HgCdS2 (space group P3m1, trigonal), wavelength: 580, thickness: 600, diameter: 10, bias: 0.5, gap: HSE06, bands: semilocal, shift: 0.36 by HSE06, with r²SCAN's spin-orbit correction and a shift set by hand (remark: with an input set by hand) → calculated photodiode E_g 1.51 eV
Zn2GeS4 (space group I-42m, tetragonal) by HSE06, with r²SCAN's spin-orbit correction → calculated photodiode E_g 3.59 eV
PbBi2Se4 (space group R-3m), wavelength: 1000, thickness: 2500, diameter: 13, bias: 5, gap: HSE06, bands: semilocal by HSE06, with r²SCAN's spin-orbit correction → calculated photodiode E_g 0.27 eV
MgAl6O10 (space group Cm, monoclinic), wavelength: 193, thickness: 2000, diameter: 80, bias: 5, gap: HSE06, bands: semilocal, hole mobility: 3.9 by HSE06, without spin-orbit coupling (remark: with an input set by hand) → calculated photodiode E_g 5.53 eV
scheelite-type YVO4 (space group I41/a) by HSE06, with r²SCAN's spin-orbit correction → calculated photodiode E_g 4.40 eV
Ba2PbO3 (space group P-1) by HSE06, with r²SCAN's spin-orbit correction → calculated photodiode E_g 3.61 eV
AgCuHgSiS4 (space group I-4), wavelength: 850, thickness: 800, diameter: 10, bias: 2.8, gap: HSE06, bands: hse06, shift: -0.42 by HSE06, with r²SCAN's spin-orbit correction and a shift set by hand (remark: with an input set by hand) → calculated photodiode E_g 1.02 eV
BaGe2P2 (space group P42mc, tetragonal) by HSE06, with r²SCAN's spin-orbit correction → calculated photodiode E_g 1.24 eV
Ge2WO5 (space group P21/c, monoclinic) by HSE06, with r²SCAN's spin-orbit correction → calculated photodiode E_g 3.18 eV
ZrSe3 (zirconium triselenide) (space group P21/m, monoclinic) by HSE06, with r²SCAN's spin-orbit correction → calculated photodiode E_g 0.97 eV
kesterite Ag2ZnSnTe4, wavelength: 900, thickness: 500, diameter: 5, bias: 0, gap: HSE06, bands: semilocal by HSE06, with r²SCAN's spin-orbit correction → calculated photodiode E_g 0.70 eV
RuPSe (space group P21/c, monoclinic), wavelength: 850, thickness: 800, diameter: 10, bias: 2.8, gap: HSE06, bands: hse06, shift: -0.29 by HSE06, with r²SCAN's spin-orbit correction and a shift set by hand (remark: with an input set by hand) → calculated photodiode E_g 0.53 eV
AgCuCdSiS4 (space group I-4, tetragonal) by HSE06, with r²SCAN's spin-orbit correction → calculated photodiode E_g 2.09 eV
ilmenite-type CuVO3 (space group R-3, rhombohedral) by HSE06, without spin-orbit coupling → calculated photodiode E_g 1.58 eV
CdIn2GeN4 (space group I-42m, tetragonal) by HSE06, with r²SCAN's spin-orbit correction → calculated photodiode E_g 1.16 eV
HfZr2N4 (space group Pnma), wavelength: 430, thickness: 500, diameter: 20, bias: 1.2, gap: HSE06, bands: semilocal by HSE06, with r²SCAN's spin-orbit correction → calculated photodiode E_g 1.98 eV
Ca3CdO4 (space group Imm2), wavelength: 248, thickness: 2000, diameter: 50, bias: 3, gap: HSE06, bands: semilocal, electron mobility: 50 by HSE06, with r²SCAN's spin-orbit correction (remark: with an input set by hand) → calculated photodiode E_g 3.39 eV
ScSbTe3 (space group R3m) by HSE06, with r²SCAN's spin-orbit correction → calculated photodiode E_g 0.48 eV
YInN2 (space group Pnma, orthorhombic) by HSE06, with r²SCAN's spin-orbit correction → calculated photodiode E_g 1.73 eV
ThRu2P2 (space group Pnma, orthorhombic) by HSE06, with r²SCAN's spin-orbit correction → calculated photodiode E_g 0.62 eV
NaSbP2Se6 (space group P21, monoclinic) by HSE06, with r²SCAN's spin-orbit correction → calculated photodiode E_g 2.21 eV
Ga6Se7 (space group P21/m, monoclinic), wavelength: 570, thickness: 1500, diameter: 20, bias: 2, gap: HSE06, bands: hse06 by HSE06, with r²SCAN's spin-orbit correction → calculated photodiode E_g 1.28 eV
orpiment (diarsenic trisulfide) by HSE06, with r²SCAN's spin-orbit correction → calculated photodiode E_g 2.72 eV
SrLa4ON4 (space group I4, tetragonal), wavelength: 193, thickness: 1000, diameter: 30, bias: 2, gap: HSE06, bands: semilocal by HSE06, with r²SCAN's spin-orbit correction → calculated photodiode E_g 1.41 eV